First-principles data

compound	symmetry	functional	Y 4d orbital occupancy per atom	E_F-referenced center of mass of the occupied Y 4d partial DOS [eV]	Ru 4d orbital occupancy per atom	E_F-referenced center of mass of the occupied Ru 4d partial DOS [eV]	Ga 4s orbital occupancy per atom	E_F-referenced center of mass of the occupied Ga 4s partial DOS [eV]
Y4RuGa12	Im-3m	r2SCAN	2.3	-2.60	7.5	-2.13	1.1	-6.23